{"formula": "GeO2 layer on the (001) surface of germanium", "case": "Ge atom (bonded to 3 O at 1.76 Å and 1 Ge at 2.42 Å; 0.3 Å into the amorphous GeO2 from the interface) in a stack", "xc": "PBEsol ΔSCF on HSE06 geometries", "remark": "atoms' shifts narrowly missed their lab check; one small model of the interface; includes this model's interface dipole", "Ge 2p XPS peak shift towards higher binding energy from the average position inside the elemental germanium [eV]": 1.16, "ΔE_B(Ge 2p, initial state) relative to the Ge interior mean [eV]": 0.09, "final-state screening component of the Ge 2p XPS shift from the mean line in the bulk-like region of the Ge [eV]": 1.07}
{"formula": "pseudomorphic Si0.5Ge0.5 on Si(001)", "case": "Ge atom (bonded to 2 Ge at 2.46 Å and 1 Si at 2.46 Å; 3.6 Å from the defect's centre; 4.7 Å into the Si0.5Ge0.5 from the interface) at a Si vacancy (charge -2; 2.1 Å into the Si0.5Ge0.5 from the interface) in a stack", "xc": "PBEsol ΔSCF on HSE06 geometries", "remark": "atoms' shifts narrowly missed their lab check; one small model of the interface", "Ge 2p XPS chemical shift relative to the average binding energy inside defect-free Si0.5Ge0.5 [eV]": -0.80, "initial-state (IS) core-level shift ΔE_IS of Ge 2p, with the mean binding energy inside the defect-free Si0.5Ge0.5 taken as zero [eV]": -0.72, "Ge 2p core-level shift due to final-state screening, measured from the interior average of the Si0.5Ge0.5 with the defect absent [eV]": -0.08}